CuSc2O4 (#139)
functional: r2SCAN linear response, Monte Carlo
linear-response Néel temperature TN: 275 K

SrHf2O4F2 (#14)
functional: DFT-HSE06
calculated band gap: 5.86 eV